DFT results

Within HSE06, on the structure from r²SCAN, MgCd(SCN)₄ (No. 7) is found to have a high-frequency dielectric constant (HSE06) of 2.63.
Within r²SCAN+rVV10, InTeI (P3m1) is found to have an electron effective mass of 0.18 m0.
CsGe₃NbO₉ (No. 155) was studied in DFT-r2SCAN, where its density ρ equals 3.64 g cm⁻³, its formation energy ΔEcp relative to the most competing phases equals 9 meV per atom and its E_coh equals 5.31 eV atom⁻¹.
SrRhIrAs₂ (No. 119) was studied in DFT-r2SCAN, where its total magnetic moment per atom equals 0.00 μB/atom.